First-principles data

formula  space group  system  method  result
GaInAsBi  R3m  -  PET-OMAD-S (machine-learned potential)  mean atomic volume 29.8 Å^3/atom
TiVC2  R-3m  on the lattice of TiTaC2  DFT-PBE  near-Fermi-level density of states (DOS, window half-width ≈ 0.2 eV) 0.485 states/eV per atom; mean Fermi velocity ⟨vF⟩ 3.653 10⁵ m/s
NbNO  I41md  +1.5% biaxial strain in the (001) plane  DFT-PBEsol  relative change in the (001) interplanar spacing -2.062 %
Ba2BiSbO6  C2/m  -  DFT-r2SCAN  minimum nearest-neighbour distance for Bi 2.320 angstrom